Computed values

| crystal | case | functional | remark | result |
|---|---|---|---|---|
| carbon interstitial (C_i) in the vicinity of the Al₂O₃–4H-SiC(0001) interface | Al₂O₃/4H-SiC(000-1) C-face interface 2, 0.6 Å into the amorphous Al₂O₃, neighbours 1 C, 1 O at q = +2 and 1 Al, 1 C, 1 O at q = -4 | HSE06 hybrid DFT | one site in one model; a metastable level; the glass itself may hold the carrier; includes a wider rearrangement of the stack; not converged with the cell's size; this method missed its lab check | thermodynamic charge-state transition energy (-2/-3) measured from the valence band top of 4H-SiC 2.14 eV; ε(-2/-3) relative to the conduction band minimum of 4H-SiC, measured downward 1.00 eV; thermodynamic charge-state transition energy (-2/-3) measured from the valence band top of amorphous Al₂O₃ 4.52 eV; trap depth below the conduction band of amorphous Al₂O₃, -2/-3 transition 0.91 eV |
| the reaction cyclo[CCCH2CH2CCCH2CH]* + O* → cyclo[CCCH2CH2CCCHCH]* + OH* on Ir(100) | - | optB88-vdW//rev-vdW-DF2 | the same calculation in rev-vdW-DF2 missed its lab check | activation energy relative to the separately adsorbed reactants 1.03 eV |